Simulation summary

We ran r2SCAN+rVV10 on a Hf atom (in a molecule with no bond to the surface; bonded to 3 N and 5 C) of intact adsorbed HfCp(NMe2)3 on (101) surface of α-cristobalite SiO2 with a single-silanol density of 4.9 nm⁻² (coverage 0.61 per nm²) and found that its shortest Hf–N bond length is 2.02 Å, its longest Hf–N bond is 2.13 Å, its shortest Hf–C bond length is 2.50 Å, its longest Hf–C bond is 2.56 Å and its vertical distance above the highest heavy atom of the adsorbate-free surface is 3.1 Å.